Calculated properties

formula & symmetry & system & theory & strain normal to the (0001) plane [%] \\
\hline
α-W2C & P-3m1 & -0.8% biaxial strain in the (0001) plane & DFT-PBEsol & 0.771 \\